Calculated properties

ZrS2 (P-3m1) (1T polytype, in tension along [0001], other stresses relaxed) was studied in r2SCAN+rVV10 (remark: not checked against measurements), where its engineering strain corresponding to the ideal tensile strength equals 10 %.
cubic ZrN (Fm3̄m) (in tension along [210], other stresses relaxed) was studied in r²SCAN (remark: not checked against measurements), where its engineering strain corresponding to the ideal tensile strength equals 15 %.
Within RPBE, cubic NiSi₂ (Fm3̄m) (fluorite-type structure, in tension along [110], other stresses relaxed) (remark: not checked against measurements; in r2SCAN an instability sets in before the peak) is found to have an engineering strain corresponding to the ideal tensile strength of 22.5 %.
Within GGA-PBEsol, cubic Ni₃Al (Pm3̄m) (L12 structure, in tension along [111], other stresses relaxed) (remark: not checked against measurements; in PBEsol an instability sets in before the peak) is found to have an engineering strain corresponding to the ideal tensile strength of 25 %.
tetragonal SiO₂ (P4₁2₁2) (α-cristobalite structure, in tension along [110], other stresses relaxed) was studied in RPBE (remark: not checked against measurements; in r2SCAN an instability sets in before the peak; the crystal gives way abruptly), where its engineering strain corresponding to the ideal tensile strength equals 48.8 %.
Within r²SCAN, Si3N4 (P31c) (α-Si3N4-type structure, in tension along [10-10], other stresses relaxed) (remark: not checked against measurements) is found to have an engineering strain corresponding to the ideal tensile strength of 17.5 %.